Calculated properties

Crystal, Symmetry, System, Functional, Remark, me* [mₑ]
orthorhombic InBr, Cmcm, -, rev-vdW-DF2, -, 0.22
monoclinic Cs4SnPb3I12, Pm, -, PBE, -, 0.58
tetragonal BaCaHf2O6, I-42m, -, r2SCAN, -, 0.85
monoclinic WMoS2Se2, Cm, -, r2SCAN+D3(BJ), doubtful, 0.55
monoclinic Mo3SSe3Te2, Cm, -, PBE+D3(BJ), doubtful, 0.61
rhombohedral ScIn3Ga2Al2O12, R3, -, PW91, -, 0.26
monoclinic CsRbLi4I6, C2/m, -, PBE, -, 0.32
Mo4Te3SSe4, -, two-dimensional (2D) nanosheet, PBEsol, -, 1.89